DFT results

monoclinic hafnia, niobium–barium complex (Nb_Hf–Ba_Hf), charge 0, spin 1/2, about C1 symmetry, nucleus: Nb with 7 O at 1.82 to 2.28 Å, part of the defect, 4.68 Å from the atom with the most spin; r2SCAN on HSE06 geometries (remark: transition-metal guests' couplings missed their lab check; this charge is never the stable one; in a test radical the isotropic part was over 25% off the all-electron value); isotropic hyperfine parameter a(⁹³Nb) -0.61 MHz; axial part (A∥ − A_iso)/2 of the niobium-93 hyperfine tensor 0.20 MHz